D022 tantalum trialuminide in I4/mmm, uniaxial strain ε = -1% along [001] by DFT-PBE -> cell parameter a 3.868 angstrom, lattice parameter c 8.488 angstrom, ρ 6.849 g/cc, mean distance to the closest neighbouring atom 2.735 angstrom, shortest Al–neighbor distance in the first coordination shell 2.735 angstrom, longest Al–X distance (X = first-shell neighbor) 2.871 angstrom [experimental value: unstrained TaAl3 (D0_22, I4/mmm): a = 3.851, c = 8.558 Å; unstrained TaAl3 (tetragonal, I4/mmm): density = 6.74 g/cm³ (theoretical density)]
Cd4SSeTe2 in Pm by DFT-PBE -> cell parameter a 7.341 angstrom, unit-cell edge length b 4.484 angstrom, lattice parameter c 7.766 angstrom, ρ 5.299 g/cc, mean distance to the closest neighbouring atom 2.676 angstrom, conventional unit cell angle β 90.02 degrees
AgAl in P-6m2, (0001) in-plane biaxial strain of -1% by SevenNet-0 (machine-learned potential) -> energy relative to the unstrained structure 1.011 meV/atom, average of the two in-plane principal stresses (tension taken as positive) -0.964 GPa
magnesium cobaltite in Pmmn by DFT-PBE -> E_form -1.47 eV/atom
tungsten diarsenide in P6_3/mmc by DFT-PBE -> E_form 0.05 eV/atom
AsGa3Sb2 in I-4m2 by DFT (r2SCAN) (remark: without LO-TO splitting) -> maximum zone-center phonon frequency (no LO-TO splitting) 248 cm⁻¹
Zn3InGaO6 in R3m, +3% uniaxial strain along [0001] by PBE+D3(BJ) -> mh* (harmonic average over directions) 0.861 m_0
GaN2Sc in R-3m, lattice parameters set to ScInN2 values by DFT (LDA) -> lowest zone-center optical phonon frequency (negative if imaginary) 28.51 cm⁻¹, average electronic part of the relative permittivity 9.922